{"formula": "monoclinic Li₂UGeSe₄", "sg": "P2/m, #10", "xc": "DFT-r2SCAN", "maximum sphere-projected spin moment [μB]": 2.00}
{"formula": "Sc2Se3", "sg": "C2/c", "observed": "Sc2Se3 (Fddd): band gap 2.13 eV", "xc": "DFT-HSE06", "calculated smallest valence-to-conduction band separation at the same k-point [eV]": 1.62, "bandgap calculated with spin–orbit coupling (SOC) [eV]": 1.25, "calculated direct gap Eg,dir with spin-orbit coupling included [eV]": 1.61}
{"formula": "trigonal Ba₃Ta₂MoO₉", "sg": "P-3m1, #164", "xc": "r2SCAN+U", "principal EFG component Vzz at the Ta site [×10²¹ V/m²]": 1.19, "ηQ(Ta)": 0.00, "magnitude of CQ(Ta) [MHz]": 91.5, "highest nuclear quadrupole resonance frequency of tantalum [MHz]": 19.6, "principal EFG component Vzz at the Mo site [×10²¹ V/m²]": -0.33, "ηQ(Mo)": 0.00}
{"formula": "triclinic C₆H₁₀Cu₄I₄N₈S₂", "sg": "P-1, #2", "xc": "DFT-HSE06", "calculated smallest valence-to-conduction band separation at the same k-point [eV]": 3.09, "bandgap calculated with spin–orbit coupling (SOC) [eV]": 2.99, "calculated direct gap Eg,dir with spin-orbit coupling included [eV]": 3.00}
{"formula": "hexagonal Zr₃RuAl₃Si₂", "sg": "P-62m, #189", "xc": "DFT-r2SCAN", "total magnetic moment per atom [μB/atom]": 0.03}
{"formula": "Er3FeSi3", "sg": "C2/m", "xc": "DFT-r2SCAN", "elastic constant C11 [GPa]": 192, "elastic constant C12 [GPa]": 58.1, "elastic constant C13 [GPa]": 35.3, "elastic constant C22 [GPa]": 186, "elastic constant C23 [GPa]": 60.4, "elastic constant C33 [GPa]": 202}
{"formula": "monoclinic Ca₃AsP", "sg": "P2₁/c, #14", "xc": "DFT-r2SCAN", "r²SCAN energy gap without spin-orbit interaction [eV]": 1.28}
{"formula": "orthorhombic Mg₃Rh₂Ag₂", "sg": "Cmmm, #65", "xc": "DFT-r2SCAN", "atomic volume [Å^3/atom]": 16.5}
{"formula": "Ca2Mg2As2O", "sg": "I4/mmm", "xc": "r2SCAN+SOC", "band gap Eg including spin-orbit coupling (r2SCAN) [eV]": 1.34}
{"formula": "Ti4VMn5", "sg": "P4/mmm", "xc": "DFT-r2SCAN", "bare intraband plasma frequency ħω_p [eV]": 4.33, "unscreened plasma energy (minimum over polarisation directions) [eV]": 3.29, "ħω of the lowest plasmon [eV]": 9.84, "αs (opaque sample) [%]": 44, "visible transmittance T_vis at a film thickness of 10 nm [%]": 26, "spectral extent of optical hyperbolicity [eV]": 0.00}
{"formula": "monoclinic Na₂Fe(AsO₄)(CO₃)", "sg": "P2₁/m, #11", "xc": "r2SCAN+U shifted to the HSE06 gap", "RI (λ = 589 nm, close to the ac-plane normal)": 1.67, "refractive index (589 nm, nearly ⊥ bc plane)": 1.68, "RI at 589 nm (5° from the c axis)": 1.79}
{"formula": "CaAg3Au2", "sg": "C2/m", "xc": "DFT-r2SCAN", "imaginary dielectric function ε2 (interband only) at 3 eV": 3.7, "imaginary dielectric function ε2 (interband only) at 5 eV": 4.8}
{"formula": "trigonal BaUHfS₆", "sg": "P-31c, #163", "xc": "r2SCAN+rVV10", "energy separation between the two highest valence bands [eV]": 0.00}
{"formula": "LiHoAuAl", "sg": "F-43m", "xc": "r2SCAN shifted to the HSE06 gap", "direct contribution to the absorption coefficient at 589 nm [per μm]": 60, "ideal solar conversion efficiency of a 0.5 micron thick PV cell without phonon-assisted absorption [%]": 5.6}
{"formula": "Ba2InAlTe5", "sg": "Cmc21", "xc": "r2SCAN+rVV10", "magnitude of CQ(Al) [MHz]": 2.54, "highest nuclear quadrupole resonance frequency of aluminum [MHz]": 0.674}
{"formula": "monoclinic Pt₈Ge₂B", "sg": "C2/m, #12", "xc": "DFT-r2SCAN", "atomic volume [Å^3/atom]": 15.2}